DFT results

Within HSE06, Na2O4U [I4/mmm, no. 139] is found to have a calculated lowest direct bandgap of 4.313 eV.
Within HSE06, Cd3Zn3SeTe5 [P3m1] (at 1.5 GPa) is found to have a calculated lowest direct bandgap of 1.190 eV.
Within HISS, cubic CaO3Zr [Pm-3m, no. 221] is found to have a calculated lowest direct bandgap of 6.274 eV.
Within rev-vdW-DF2, AgInSnTe3Se [P1] is found to have a calculated lowest direct bandgap of 0.384 eV.
Within r2SCAN+D3(BJ), O6SeSnSr [P312, no. 149] (in the CaSnSeO6 lattice) is found to have a calculated lowest direct bandgap of 3.478 eV.
Bi2O6W [Aea2, no. 41] was studied in HSE06, where its calculated lowest direct bandgap equals 3.306 eV.
Within PBEsol+D3(BJ), AsFO [Pna2_1, no. 33] (under uniaxial strain of +3% in the [001] direction) is found to have a calculated lowest direct bandgap of 4.199 eV.
YAgTe2 [P-421m] was studied in DD-r2SCANH, where its calculated lowest direct bandgap equals 1.673 eV.
Within M06-SX, AlBPSb [R3m, no. 160] is found to have a calculated lowest direct bandgap of 2.262 eV.
Within HSE06, Al3As2N [I-4m2, no. 119] (pressure: 12 GPa) is found to have a calculated lowest direct bandgap of 1.353 eV.
Within SCAN+rVV10, orthorhombic perovskite BiInO3 [Pna2_1, no. 33] is found to have a calculated lowest direct bandgap of 3.422 eV.
Within N12-SX, CdHfN2 [R-3m, no. 166] is found to have a calculated lowest direct bandgap of 3.342 eV.
B3Ca4LiN6 [Im-3m, no. 229] was studied in r2SCAN0, where its calculated lowest direct bandgap equals 5.222 eV.
Within HSE06, BeO4Zn3 [I-42m, no. 121] is found to have a calculated lowest direct bandgap of 3.261 eV.
As measured, GaS (hexagonal layered, P63/mmc) has a smallest direct gap of 3.1 eV. GaS [R3m, no. 160] was studied in r2SCAN+D3(BJ), where its calculated lowest direct bandgap equals 2.238 eV.
BrCl3S2Sr4 [Cm, no. 8] was studied in HSE06, where its calculated lowest direct bandgap equals 4.869 eV.
Within HSE06, As4BeCdGe2 [I-4, no. 82] (under uniaxial strain of -2% in the [001] direction) is found to have a calculated lowest direct bandgap of 1.199 eV, a strain energy E_s of 2.221 meV/atom and a tension-positive uniaxial stress of -1.554 GPa.
Ag3GaO8P2 [C2/m, no. 12] (in the Na3GaP2O8 lattice) was studied in HSE06, where its calculated lowest direct bandgap equals 3.872 eV.
When AlSb (F-43m) is measured, the smallest direct gap is 2.22 eV (300 K). Within HSE06, AlSb [P4_2/mnm, no. 136] is found to have a calculated lowest direct bandgap of 1.581 eV.
Within r2SCAN, AuCsMgTe2 [Cmme, no. 67] is found to have a calculated lowest direct bandgap of 2.713 eV.
C3Si2Ti [P3m1, no. 156] (-0.5% equibiaxial strain in (10-10)) was studied in r2SCAN, where its calculated lowest direct bandgap equals 1.516 eV.
Within CAM-B3LYP, Al2InNP2 [I-4m2, no. 119] is found to have a calculated lowest direct bandgap of 4.026 eV.
Within SG4, NiO6SeSr [P312, no. 149] (pressure: 2 GPa) is found to have a calculated lowest direct bandgap of 1.160 eV.
Within HSE06, BeHg2S4Zn [P3m1, no. 156] is found to have a calculated lowest direct bandgap of 1.319 eV.